Calculated properties

r2SCAN+rVV10, against HSE06's band edges gives substitutional Sb on the Te site in orthorhombic tellurium tetrafluoride (#19) a defect's deepest level, from the nearer band edge of 2.49 eV, a defect's donor level, below the conduction-band bottom of 3.39 eV, a defect's acceptor level, above the valence-band top of 2.49 eV, a defect's classical barrier to capture of 0.45 eV and a peak energy of the acceptor's emission of 1.90 eV.

r2SCAN, against HSE06's band edges gives interstitial Mg in alumotantite (aluminum tantalate) a defect's deepest level, from the nearer band edge of 0.76 eV.

r2SCAN+rVV10, against HSE06's band edges predicts that interstitial Al in cubic Zn4Te3Se (#215) has a defect's deepest level, from the nearer band edge of 0.77 eV.

r2SCAN+rVV10, against HSE06's band edges predicts that interstitial H in RbSr2As5 (Cmc21) has a defect's deepest level, from the nearer band edge of 0.38 eV, a defect's donor level, below the conduction-band bottom of 0.66 eV, a defect's acceptor level, above the valence-band top of 0.38 eV and a formation energy of interstitial H⁺ at the valence-band top of 1.01 eV.